Calculated properties

Pb2ZrSnO6 in No. 123 by PBEsol → effective mass of electrons 0.27 m₀
delafossite CuYO2 in No. 166, +6.75% shear strain between [0001] and [1-100] by PBEsol → effective mass of electrons 0.67 m₀